Simulation summary

Compound; Space group; Functional; Result
Al3As3GaP; Pm, No. 6; r²SCAN; calculated E_gap 1.6 eV
intermetallic Hf2VPt; P4/mmm, No. 123; MACE-MPA-0 (machine-learned potential); volume 18 A^3/atom